Simulation summary

compound & case & functional & remark & site-averaged aa component of the P Born effective charge tensor [e] & site-averaged b-axis Born effective charge of phosphorus [e] & average Born effective charge of P along the c axis [e] & site-averaged aa component of the O Born effective charge tensor [e] & site-averaged b-axis Born effective charge of oxygen [e] & average Born effective charge of O along the c axis [e] \\
\hline
anatase TiO2 with 1 La for Ti and 1 P for Ti in 16 formula units & lowest arrangement found, stress-free, space group P1, the ideal anatase cell's axes a ≤ b & PBEsol on r²SCAN+rVV10 geometries & not checked against measurements & 3.80 & 4.61 & 4.67 & -3.11 & -2.82 & -2.60 \\